Within ωB97M-V//ωB97X-D3(BJ), gaseous MnS (name: manganese monosulfide) is found to have a ground-state spin multiplicity of 6.
Sr-doped ferroelectric HfO<sub>2</sub> (Pca21, 6.25% cation substitution, 3.12% of O sites vacant for charge compensation) with dopants filling adjacent (001) cation planes one after another (stress-free, Hf30Sr2O62 cell) was studied in hybrid DFT (HSE06) (remark: not checked against measurements), where its mean optical permittivity equals 4.31.
the Σ7 (321)[-111] symmetric tilt grain boundary in diamond-cubic Si was studied in DFT-PBEsol (remark: not checked against measurements), where its grain boundary energy equals 0.621 J/m².
polar orthorhombic (Pca21) Hf0.5Zr0.5O2 with Er on 12.5% of the cation sites and compensating vacancies on 3.12% of the O sites (stress-free, one quasi-random Hf14Zr14Er4O62 cell) was studied in DFT-PBEsol (remark: not checked against measurements), where its mean optical permittivity equals 5.15.
the gas-phase reaction SiH3(CF3) → SiH2 + CHF3 was studied in ωB97M(2)//PBE0-D3(BJ) (remark: the same calculation in ωB97M-V missed its lab check), where its activation enthalpy at 298 K (one step) equals 310.9 kJ/mol.
Within r2SCAN+rVV10//PBE0-D3(BJ), the gas-phase reaction Al(CH3CH(CH2)CH3)2F → Al(CH3CH(CH2)CH3)F + CH3CH(CH2)CH3 (remark: not checked against measurements) is found to have a reaction enthalpy at 298 K of 300.2 kJ/mol.
MoCl5 adsorbed on a full inhibitor layer of octylphosphonic acid (bound by OctPO3H2 + NH2* → PC8H18O3* + NH3; 4.3 per nm²), less one molecule per cell, on amorphous Si<sub>3</sub>N<sub>4</sub> film surface with NH<sub>2</sub> and NH site densities of 4.3 and 4.3 nm⁻², respectively (1.16 nm² cell) was studied in r2SCAN+rVV10 (remark: not checked against measurements; one patch of a glass that a learned potential made; the reference layer relaxed to a lower form; the slab has a lower form), where its molecular adsorption energy (negative if bound) equals -0.51 eV.
the vapor-phase conversion of TiI4 to Ti((CH3)3CNH)I3 by protonolysis with (CH3)3CNH2 (byproduct HI) was studied in ωB97X-D3(BJ), where its reaction entropy at 298 K and 1 bar equals -3.1 J/(mol K) and its zero-point contribution to the reaction enthalpy equals -16.2 kJ/mol.
Within PBEsol + a wind-force scattering model, the jump of one matrix zirconium atom into an adjacent vacant zirconium site in zirconium trialuminide (Al<sub>3</sub>Zr) (No. 139) (4.09 Å jump with fractional vector 0, 0, -0.24, D023 structure) (remark: the same calculation in r2SCAN missed its lab check; may depend on the cell's size; the crystal distorts easily, so it may depend on the cell; another atom leaves its site on the way; its sign is often wrong in transition metals) is found to have an electron-wind coefficient K, the wind's effective charge times the resistivity (negative if pushed along the electron flow) (current along the jump) of -313 μΩ cm.
MoH2Cp2 adsorbed on Si-terminated tetragonal MoSi2(112) precovered with 15.7 Si per nm² (1.65 nm² cell) was studied in rev-vdW-DF2 (remark: the surface itself rearranges; the layer rearranges into a lower form than its reference; an adsorbed state may be short-lived; the search may have missed a lower arrangement of the layer; the layer is metastable), where its shortest bond from adsorbate Mo to surface Si equals 2.68 Å, its longest Mo-C bond length within the adsorbate equals 2.35 Å, its longest C-C bond length within the adsorbate equals 1.44 Å and its longest Mo-H bond length within the adsorbate equals 1.71 Å.
Within DFT (r2SCAN), an H atom (neighbours In at 1.83 Å (which has 5 O), In at 1.96 Å (5 O); nearest O at 2.52 and 2.53 Å) at an O vacancy holding one H (charge -1; as H on metal; the missing O was bonded to 3 In; nearest metals In at 1.4 Å, In at 1.9 Å, In at 2.3 Å, In at 3.1 Å and In at 3.8 Å) in In<sub>2</sub>O<sub>3</sub> in the amorphous phase (remark: such values missed their lab check, which had only other elements; a learned potential made the glass; metals trap two of the electrons, and in HSE06 such forms are almost never as stable as charge +1) is found to have a quadrupole coupling C_Q of ²H of 0.063 MHz and a field-gradient asymmetry η of 0.23.
an adsorbed Al5 cluster on fully H-capped 4H-SiC(0001) (one Si–H bond per top-layer Si) (lowest heaped or upright form) was studied in r2SCAN+rVV10, where its shortest Al-Al distance within the cluster equals 2.48 Å, its shortest distance to a surface H atom equals 2.60 Å, its net Hirshfeld spin moment on the cluster equals 0.8 μB and its adhesion energy against the free cluster frozen in this shape (positive if bound) equals 0.58 eV.
Within ωB97M-V//ωB97X-D3(BJ), gaseous CoCp(CNMe)⁺ (cation of: (cyclopentadienyl)(methyl isocyanide)cobalt) is found to have a ground-state spin multiplicity of 4.
Within LAK on r2SCAN geometries, an In atom (neighbours O at 2.07, 2.09, 2.14, 2.18 and 2.28 Å; nearest metal Ga at 2.88 Å; 2.44 Å from the defect) at interstitial H (charge +1; as a hydroxyl; nearest metals Zn at 2.4 Å, Ga at 2.4 Å, In at 2.4 Å, Ga at 2.8 Å and In at 2.8 Å) in amorphous In-Ga-Zn oxide (In:Ga:Zn = 1:2:1) (remark: such values missed their lab check, which had only other elements; a learned potential made the glass) is found to have a quadrupole coupling C_Q of ¹¹⁵In of 304 MHz and a field-gradient asymmetry η of 0.87.
The reaction Br(g) → Br(surface) on Br adsorbed on clean Cu(111), coverage 9.1 nm⁻² (0.66 nm² cell) was studied in RPBE//r2SCAN+rVV10 (remark: r2SCAN+rVV10 missed its lab check; a rebuilt layer, which a real surface needn't reach), where its mean reaction energy (from zero up to this coverage) equals -1.91 eV.
Within LAK on r2SCAN geometries, Ti-doped InGaZnO<sub>4</sub> (R3m, 11.1% of Ga sites substituted, 1.4×10²¹ cm⁻³) (crystal with Ga and Zn in separate layers, periodic array of neutral dopants, at the undoped r2SCAN lattice, no spin-orbit coupling) (remark: the same calculation in HSE06 missed its lab check; the mass is rough, as the band is strongly mixed) is found to have an optical effective mass of the electrons of 0.595 m_e and a unscreened plasma energy of 1.78 eV.
An O atom (bonded to 3 In and 1 Ga; 3.02 Å from the defect) at interstitial H (charge -1; as H on metal; nearest metals In at 1.9 Å, In at 2.0 Å, In at 2.4 Å, Ga at 2.7 Å and Ga at 3.2 Å) in amorphous In-Ga-O with In:Ga = 2:1 was studied in DFT (r2SCAN) (remark: not checked against measurements; a learned potential made the glass; usually not the lowest form at this charge; without the cell's charged background, about 0.2 eV higher per unit of positive charge; with the core hole its sign may differ), where its initial-state O 1s binding-energy shift (relative to its element's mean in the defect-free film) equals 0.18 eV and its initial-state O 1s binding-energy shift (relative to the same atom without the defect) equals -0.06 eV.
The 14 Zn atoms in amorphous multicomponent oxide with In, Ga and Zn cations in a mole ratio of 3:1:1 (defect-free, quenched sample 1) was studied in LAK on r2SCAN geometries (remark: such values missed their lab check; a learned potential made the glass), where its mean size of the quadrupole coupling C_Q of ⁶⁷Zn (over all) equals 23.0 MHz, its mean size of the quadrupole coupling C_Q of ⁶⁷Zn (over the 10 bonded to 4 O) equals 20.7 MHz and its mean size of the quadrupole coupling C_Q of ⁶⁷Zn (over the 3 bonded to 5 O) equals 22.8 MHz.
the gas-phase dissociation SnMe2(NMe2)⁻ → SnMe(NMe2)⁻ + CH3 was studied in ωB97M-V//ωB97X-D3(BJ) (remark: not checked against measurements), where its dissociation energy at 0 K equals 2.51 eV.
Within PBEsol ΔSCF on r2SCAN+rVV10 geometries, a C atom (bonded to 3 C and Ru; one of 3 alike) of intact adsorbed (2,4-dimethylpentadienyl)(ethylcyclopentadienyl)ruthenium on (2×2)-O/Ru(0001) (0.25 ML, hcp hollow) (coverage 0.99 per nm²) (remark: its lab check passed, but had no case like this) is found to have a core-level C 1s binding energy (from the Fermi level, calibrated to one measured line) of 285.37 eV.
Within transition-state theory on r2SCAN+rVV10, the reaction [C5H7O2]* + Ru(tmm)(CO)3 → [C5H7O2]Ru(tmm)(CO)2* + CO (Ru(tmm)(CO)3 = tricarbonyl(trimethylenemethane)ruthenium) at a full inhibitor layer of acetylacetone (enol) (bound by Hacac → C5H7O2* + ½ H2; 3.3 per nm²) on bare Mo(110) surface (1.54 nm² cell, gas at 10 Pa) (remark: not checked against measurements; a higher saddle may lie on the way; an unconfirmed saddle; with estimated vibrations) is found to have a log10 of the net rate per site in s⁻¹, ignoring competing reactions (150 °C) of -30.6, a log10 of the net rate per site in s⁻¹, ignoring competing reactions (250 °C) of -25.3 and a log10 of the net rate per site in s⁻¹, ignoring competing reactions (350 °C) of -21.7.
the gas-phase dissociative ionization e⁻ + SnH2(PMe3) → SnH(PMe3)⁺ + H + 2 e⁻ was studied in B2GP-PLYP-D3(BJ)//ωB97X-D3(BJ) (remark: not checked against measurements), where its thermochemical threshold energy at 0 K equals 8.42 eV.
An O<sub>i</sub> center in ScAl (No. 221) was studied in DFT (r2SCAN) (remark: not checked against measurements), where its formation energy relative to that of O's most stable site (extreme Sc-rich limit, where a native defect costs no energy) equals 0.10 eV, its formation energy relative to that of O's most stable site (extreme Al-rich limit, where a native defect costs no energy) equals 0.00 eV and its formation energy relative to that of O's most stable site (chemical potentials midway between their two extremes) equals 0.00 eV.
a bilayer of α-In2Se3 (fourfold side down) on α-In2Se3 (fourfold side up) midway between AcBbA BcCaB and AcBbA CaAbC stacking (at -2% biaxial strain, sites lettered from the bottom, anions in capitals) was studied in rev-vdW-DF2 (remark: not checked against measurements; a layer's own planes slip at some shifts, so it may keep its form only by symmetry; sensitive to the choice of valence shells), where its energy relative to AcBbA BcCaB stacking equals 17.91 meV per unit cell and its interlayer spacing between the facing atomic planes equals 3.189 Å.